Within ωB97X-D3(BJ), gaseous InH2Cl (name: chlorodihydridoindium) is found to have a Hirshfeld charge on the In atom of 0.54 e, a Hirshfeld charge on each H atom of -0.12 e and a Hirshfeld charge on the Cl atom of -0.31 e.

gaseous InBr⁺ (doublet, cation of: indium monobromide) was studied in ωB97X-D3(BJ), where its Hirshfeld charge on the In atom equals 0.93 e, its Hirshfeld charge on the Br atom equals 0.07 e, its Hirshfeld spin population on the In atom equals 0.61 and its Hirshfeld spin population on the Br atom equals 0.39.